Formula & Symmetry & System & Method & Result & observed \\
\hline
indium antimonide & No. 136 & - & r2SCAN meta-GGA & volumetric mass density 5.28 g/cm^3; energy above the convex hull of competing phases 71 meV atom⁻¹ & InSb (F-43m): density 5.78 g/cm³ (300 K) \\
Li$_2$Zr$_3$Ge$_3$ (lithium zirconium germanide) & No. 193 & no spin & r2SCAN meta-GGA & E$_f$ -0.63 eV/atom & - \\